DFT results

We ran isotropic Eliashberg theory in r2SCAN on N<sub>4</sub>ScW<sub>2</sub> [Pnnm] and found that its superconducting transition temperature from isotropic Eliashberg theory is 10.5 K.
We ran r2SCAN+U with independent particles and r2SCAN+U's gap, at long wavelengths on CuFeO<sub>6</sub>Tm<sub>2</sub> [P2<sub>1</sub>/c] and found that its zero-frequency birefringence at the independent-particle level is 1.051 and its zero-frequency IPA refractive index n(0) is 3.44.
When CaMgZn4Al4Ge4 [P-3m1] (pair: Ca Mg) is calculated with a learned potential, the energy cost of the most favorable two-atom site exchange from a machine learning interatomic potential, in cells relaxed by that potential and not by DFT is 0.15 eV and the MLIP energy of the most stable alternative ordering relative to the crystal (smallest cells, or any cell if clearly below the crystal, relaxed with the MLIP but not DFT) is 2 meV atom⁻¹.
We ran HSE06 on InI3 [C2/m] and found that its computed minimum direct energy gap is 2.58 eV.
We ran r2SCAN+rVV10 on KNaO<sub>6</sub>OsRu [R-3] and found that its largest site-resolved magnetic moment is 0.78 μB, its saturation magnetisation μ_0M_s is 0.00 T and its ferromagnetic stabilization energy relative to the lowest competing magnetic order is -40 meV per magnetic atom.
We ran HSE06 on I<sub>2</sub>SnSr<sub>3</sub> [Immm] and found that its computed minimum direct energy gap is 0.53 eV.
We ran AMSET without the carriers' screening of phonons (r2SCAN's bands fitted to HSE06's, with spin-orbit coupling) on BN<sub>3</sub>Sr<sub>3</sub> [P4/mmm] (temperature: 900, bands: hse06, carriers: electrons, doping: 19) and found that its S (AMSET, n<sub>e</sub> = 10¹⁹ cm⁻³, T = 900 K) is -297 uV/K, its peak n-type thermoelectric power factor S²σ at 900 K from AMSET is 2.4 μW/(cm K²), its maximum n-type power factor along the best axis at 900 K (AMSET) is 3.5 μW/(cm K²), its AMSET n-type PF_best/PF_worst at 900 K and the optimal doping for the best axis is 1.9 and its peak n-type ZT at 900 K with an assumed lattice thermal conductivity is 0.18.
When Hg2CdSeS2 [Cmc21] is calculated with HSE06, the computed minimum direct energy gap is 0.83 eV and the computed E<sub>g</sub> (with SOC) is 0.79 eV.
When an AgBr<sub>5</sub>Ge<sub>2</sub>(201) slab [C2/m] is calculated with r2SCAN+rVV10, the E<sub>surf</sub> is 0.18 J/m².
When IrSbSe [Pmn2<sub>1</sub>] (wavelength: 980, thickness: 1000, diameter: 20, bias: 1, gap: HSE06, bands: hse06) is calculated with HSE06, with r2SCAN's spin-orbit correction, the computed photodiode E<sub>g</sub> is 0.76 eV.
When B<sub>6</sub>NbYZr [R3m] is calculated with r²SCAN, the phonon-limited resistivity at 300 K along the most conductive direction (r2SCAN) is 9.33 μΩ·cm, the maximum-to-minimum directional resistivity ratio from the r²SCAN functional is 1.03, the phonon-limited resistivity at 77 K from the Ziman formula (r2SCAN) is 0.60 μΩ·cm, the r2SCAN relative temperature coefficient of the electron-phonon resistivity, d(ln ρ)/dT, at 300 K is 0.485 % per K, the Drude momentum relaxation time at T = 300 K calculated with r²SCAN is 43.1 fs and the ħω_p (r²SCAN) is 3.47 eV.
We ran HSE06, with r2SCAN's spin-orbit correction on As<sub>3</sub>Mg<sub>2</sub>Sr<sub>2</sub> [C2/m] and found that its computed photodiode E<sub>g</sub> is 0.99 eV.
We ran HSE06, without spin-orbit coupling on BeO<sub>2</sub>Zn [P4<sub>1</sub>2<sub>1</sub>2] (wavelength: 193, thickness: 1200, diameter: 40, bias: 3, gap: HSE06, bands: semilocal) and found that its computed photodiode E<sub>g</sub> is 4.62 eV.
We ran r2SCAN+U+rVV10 on F<sub>10</sub>Mn<sub>2</sub>O<sub>2</sub>Rb<sub>6</sub>Zr [I4/mmm] and found that its crystallographic density D<sub>x</sub> is 4.28 g/cm³ and its decomposition energy ΔE<sub>d</sub> (compound minus competing phases) is 16 meV atom⁻¹.
We ran r²SCAN on C<sub>3</sub>SiTi<sub>4</sub> [R-3m] and found that its electron–phonon coupling constant times mean square phonon energy in r2SCAN is 425 meV² and its ω<sub>log</sub> is 30.1 meV.
When CaCsO<sub>8</sub>ReW [P3m1] is calculated with r²SCAN, the K<sub>0</sub> is 21 GPa.